Calculated properties

r²SCAN predicts that AgPd₂Ba₄ (Cm) has a formation energy of -0.41 eV per atom.